crystal & symmetry & functional & m*_DOS (electrons) [m_e] & effective DOS Nc (T = 300 K) [cm^-3] & CB1–CB2 separation within the CBM spin channel [eV] & valence-band hole effective mass [m_e] & effective hole mass for density of states calculations [m_e] & effective valence band density of states (300 K) [cm^-3] \\
\hline
monoclinic Tl₂SrNpSe₄ & P2/m & r²SCAN+rVV10 & 3.1 & 1.4e+20 & 0.00 & 0.53 & 0.57 & 1.1e+19 \\
Rb3FeBr5 & Ibam & r²SCAN+U+rVV10 & 22 & 2.6e+21 & 0.25 & 48 & 18 & 1.9e+21 \\